Computed values

With r2SCAN, we obtain for Rb3Bi2SbTe6 (C2/m) a r2SCAN gap without the coupling of 1.17 eV.

With r2SCAN, we obtain for SrPtIn4 (Pmma) a field gradient Vzz (Sr) of -4.03 ×10²¹ V/m², a field gradient's asymmetry (Sr) of 0.72, a quadrupole coupling size (Sr) of 29.7 MHz and a highest NQR line (Sr) of 4.74 MHz.

Calculations on La2 P4 Pd3 Zn1 (P-4m2) with r2SCAN yield a permittivity at 633 nm (ε1) of 6.2 and a permittivity at 633 nm (ε2) of 13.

With r2SCAN, we obtain for Fe3 Rh4 Zn1 (Pmmm) a mean Bader basin volume (Fe) of 10.2 Å³, a mean Bader basin volume (Rh) of 16.5 Å³ and a mean Bader basin volume (Zn) of 10.7 Å³.

With r2SCAN, we obtain for Hf1 Ni1 Ti1 (Cmcm) a quadrupole coupling size (Ti) of 8.83 MHz, a highest NQR line (Ti) of 1.87 MHz, a field gradient Vzz (Ni) of -1.25 ×10²¹ V/m², a field gradient's asymmetry (Ni) of 0.22, a quadrupole coupling size (Ni) of 4.88 MHz and a highest NQR line (Ni) of 2.46 MHz.

With r2SCAN+rVV10, we obtain for La6 Sb5 Te1 (C2/m) a volume of 35 Å³ per atom.

Calculations on the 119Sn Mössbauer effect in Sn1 Sr1 (Cmcm) with r2SCAN yield an isomer shift against CaSnO3 or SnO2 (Sn) of 2.01 mm/s, a quadrupole splitting (Sn) of 1.58 mm/s, a field gradient Vzz (Sn) of -18.0 ×10²¹ V/m² and a field gradient's asymmetry (Sn) of 0.61.

Calculations on Al1 Ga2 Ni1 Pt2 Ti3 (Amm2) with r2SCAN yield a shear modulus of 75.3 GPa, a Young's modulus of 197 GPa, a Poisson ratio of 0.31, a density of 9.39 g/cm³, a hydrostatic bulk modulus of 167 GPa and a universal anisotropy index of 0.69.

Calculations on Pd1 Pt1 Rh1 (Pmmn) with r2SCAN yield a reflectance (450 nm) of 74 %, a reflectance (550 nm) of 79 %, a reflectance (633 nm) of 81 % and a reflectance (650 nm) of 81 %.

Calculations on Ag1 As4 Ni3 Sr2 (P-4m2) with r2SCAN yield a permittivity at 633 nm (ε1) of -4.8 and a permittivity at 633 nm (ε2) of 6.8.

With r2SCAN, we obtain for Ag1 Gd2 (I4/mmm) a nearest neighbours (Gd–Ag) of 3.16 Å.

With r2SCAN, we obtain for Hf3 In1 Zr2 (Cmmm) an interband ε2 (3 eV) of 15 and an interband ε2 (5 eV) of 7.6.

Calculations on MgAu3In (P21/m) with r2SCAN yield a mean Bader basin volume (Mg) of 5.9 Å³, a mean Bader basin volume (Au) of 25.1 Å³ and a mean Bader basin volume (In) of 20.2 Å³.

With r2SCAN shifted to the HSE06 gap, we obtain for Ag1 Ce1 F5 (C2/c) a refractive index at 589 nm (along c) of 1.59, a refractive index at 589 nm (along b) of 1.81 and a refractive index at 589 nm (perpendicular to the bc plane) of 2.12.

Calculations on InI2 (Pnna) with HSE06 yield a computed band gap of 2.2 eV.

Calculations on In2 La1 Sn1 Te4 (P2/m) with r2SCAN+rVV10 yield a plasma frequency of 2.33 eV, a rms Fermi velocity of 3.52 ×10⁵ m/s, a resistivity times mean free path of 36.8 ×10⁻¹⁶ Ω m², a lowest plasma frequency of 1.74 eV, a highest plasma frequency of 2.59 eV and a resistivity times mean free path along best axis of 32.5 ×10⁻¹⁶ Ω m².